Simulation summary

interstitial H in amorphous In-Zn oxide (In:Zn = 1:5) (150-atom sample no. 6, Fermi level at the conduction band minimum, against ½H2) was studied in HISS (remark: a learned potential made the glass; the activation energy is too high, to judge by measurements), where its sum of the lowest formation energy and the long-range migration barrier, charge +1 equals 0.42 eV. Tetrakis(dimethylamido)titanium adsorbed on a full inhibitor layer of acetic acid (bound by AcOH + NH2* → C2H3O2* + NH3; 4.3 per nm²) on amorphous Si3N4 with 4.3 NH2 and 4.3 NH per nm² (1.16 nm² cell) was studied in transition-state theory on HSE06-D3(BJ)//r2SCAN+rVV10 (remark: not checked against measurements; one patch of a glass that a learned potential made; the slab has a lower form; with estimated vibrations), where its Arrhenius activation energy of molecular desorption at 250 °C equals 0.72 eV, its log10[k$_{des}$,mol (s⁻¹)] at 150 °C equals 10.2, its log10[k$_{des}$,mol (s⁻¹)] at 250 °C equals 11.9 and its log10[k$_{des}$,mol (s⁻¹)] at 350 °C equals 13.0. A Ga atom (with a share of the trapped electrons; neighbours O at 1.90, 1.93 and 1.94 Å; nearest metal Zn at 2.49 Å; 3.8 Å from the defect) at an O vacancy (charge 0; the missing O was bonded to 2 Ga and 1 Zn; nearest metals Ga at 2.3 Å, Zn at 2.7 Å, Ga at 3.1 Å, Ga at 3.2 Å and Zn at 3.5 Å) in a-InGaZnO$_4$ was studied in r2SCAN meta-GGA (remark: such values missed their lab check; a learned potential made the glass; includes a lasting rearrangement of the glass), where its ⁷¹Ga QCC (C_Q) equals -24.3 MHz and its electric field gradient asymmetry parameter equals 0.23. an O vacancy near the interfaces of HfO$_2$ over SiO$_2$ on Si(001) (2.2 Å into the amorphous SiO2 from interface 1, the upper (001) face of Si against SiO2, at a site bonded to 2 Si, Fermi level at the VBM of Si, against O2 molecules) was studied in r2SCAN meta-GGA (remark: one site in one model; not checked against measurements), where its formation energy (q = 0) equals 5.61 eV. An O atom (bonded to 3 Ga; 2.89 Å from the defect) at an O vacancy holding two H (charge +2; as one H on metal and a hydroxyl; the missing O was bonded to 3 Ga; nearest metals Ga at 1.8 Å, Ga at 1.9 Å, Ga at 2.2 Å, Ga at 2.8 Å and Ga at 2.9 Å) in a-Ga$_2$O$_3$ was studied in HSE06 on r2SCAN geometries (remark: such values missed their lab check; a learned potential made the glass), where its ¹⁷O NMR quadrupolar coupling parameter C_Q equals 5.55 MHz. The reaction MoOF4 → MoF4* + O* at a full inhibitor layer of aniline (bound by aniline → C6H6N* + ½ H2; 2.6 per nm²) on clean (110) facet of Mo (1.54 nm² surface unit cell, gas-phase pressure of 10 Pa) was studied in transition-state theory on rev-vdW-DF2//r2SCAN+rVV10 (remark: not checked against measurements; an unconfirmed saddle; each molecule is taken to wait as the bound ion; its electronic state is in doubt; the adsorbed precursor is ionized, so this holds only at about one per cell; the product can fall back, so it assumes a further step that takes 1 s; with estimated vibrations), where its base-10 logarithm of the per-site net rate in s⁻¹ at 250 °C, assuming no competing reactions equals -6.3, its base-10 logarithm of the per-site net rate in s⁻¹ at 400 °C, assuming no competing reactions equals -7.1 and its base-10 logarithm of the per-site net rate in s⁻¹ at 550 °C, assuming no competing reactions equals -8.2. Within rev-vdW-DF2, the reaction Ru(OH)* + H* → Ru* + H2O* on Ru(10-15) (remark: the saddle is only one stage's, and another may be higher; DFT didn't follow the whole path) is found to have a Ru–O distance in the transition state, breaking bond of 2.06 Å, a r(O···H) of the newly forming bond in the transition structure of 1.37 Å, a transition-state imaginary-mode wavenumber with immobile slab atoms, sign dropped of 1247 cm-1, a net charge on the adsorbate at the saddle point (Bader partitioning) of -0.09 e and a ΔZPE‡ (forward) of -0.07 eV. The reaction Ru(C6H6)(chd·H)* + H2 → RuH(C6H6)(chd·H)* + H* (with that H on an atom that held the fragment) on methylated amorphous SiO2 (a model of SiOCH), with 2.8 Si-CH3 and 1.4 OH per nm², carrying the product of O-H* + Ru(C6H6)(chd) → O-Ru(C6H6)(chd·H)* (1.45 nm² surface unit cell, gas-phase pressure of 10 Pa) was studied in transition-state theory on optB88-vdW//r2SCAN+rVV10 (remark: not checked against measurements; a by-product's leaving isn't counted; a lower path may exist; a product has no bond to the surface, and might desorb; one patch of a glass that a learned potential made; other bonds change too; the product can fall back, so it assumes a further step that takes 1 s; the slab may have a lower form; with estimated vibrations), where its base-10 logarithm of the per-site net rate in s⁻¹ at 150 °C, assuming no competing reactions equals -11.8, its base-10 logarithm of the per-site net rate in s⁻¹ at 250 °C, assuming no competing reactions equals -9.1, its base-10 logarithm of the per-site net rate in s⁻¹ at 350 °C, assuming no competing reactions equals -8.8 and its base-10 logarithm of the per-site net rate in s⁻¹ at 450 °C, assuming no competing reactions equals -9.1. Within LAK + defect scattering theory, Ti on Al's site in CuAl [C2/m] (the 4i Al site whose nearest neighbor is Cu at 2.50 Å, cell with β = 125°) (remark: not checked against measurements) is found to have a direction-averaged residual resistivity per atomic percent in the dilute limit of 17.9 μΩ cm per at.%. The reaction FC6H4NH2 → C6H5FN* + H* (by C-H scission) on bare W(110) (1.13 nm² cell, gas at 10 Pa) was studied in transition-state theory on rev-vdW-DF2//r2SCAN+rVV10 (remark: this method missed its lab check on sticking probabilities; with estimated vibrations), where its base-10 logarithm of the unimolecular rate constant from the adsorbed state in s⁻¹ at 250 °C equals 6.4. Within r2SCAN on PBEsol geometries, randomly distributed B_Si substitutional defects in tungsten silicide WSi$_2$ [No. 139] (9% of Si sites, equivalent to 5.8 per 100 total lattice sites) is found to have a rough proportion of the projected density of states (PDOS) at the Fermi energy due to tungsten of 94 %, a rough proportion of the projected density of states (PDOS) at the Fermi energy due to silicon of 5 % and a rough proportion of the projected density of states (PDOS) at the Fermi energy due to boron of 1 %. The reaction As2(g) → As2* (adsorption of a growth species) on clean mixed-dimer GaP(001)-(2×4) surface (2.36 nm² supercell) was studied in RPBE//r2SCAN+rVV10 (remark: not checked against measurements; a bond of the slab itself opens), where its adsorption energy E$_{ads}$ (negative if bound) equals -2.61 eV. The removal of one surface atom as H2O(g) on initially pristine α-Al$_2$O$_3$(0001) with HF adsorbed at 15.3 nm⁻² (1.37 nm² supercell) was studied in HSE06//r2SCAN+rVV10 (remark: not checked against measurements; a rebuilt layer, which a real surface needn't reach; an upper bound), where its minimum removal energy over the sites sampled, any ligands coming from the surface equals 2.24 eV. Within r2SCAN on r2SCAN+rVV10 geometries, an unsupported (110) nanosheet comprising 8 cationic layers of m-Hf$_{0.5}$Zr$_{0.5}$O$_2$ (P21/c) (alternating Hf and Zr planes, 2 H$_2$O adsorbed per 38 Å² cell on each surface) (remark: not checked against measurements; sensitive to the arrangement of H) is found to have an absolute value of the vacuum-level discontinuity across the film of 0.02 eV. Within RPBE on r2SCAN+rVV10 geometries, single Zn atom on free-standing monolayer 1H-MoSe$_2$ with a V_MoSe3 vacancy complex (one Mo and three neighbouring Se, cut from the upper face) (remark: not checked against measurements; leaving the opening costs more) is found to have a through-sheet diffusion barrier from above, starting at the landing site of 0.18 eV and a penetration barrier from below, relative to the landing site of 0.05 eV. Within r2SCAN meta-GGA, a free-standing 0.62 nm diameter [100] nanowire of NbAs [I41md] (6 atoms per repeat, as Nb3As3) (remark: not checked against measurements) is found to have a per-atom excess energy E$_{exc}$ vs. bulk (0 K) of 0.956 eV per atom and an excess energy normalized by the nominal surface area at 0 K of 1.35 J m-2.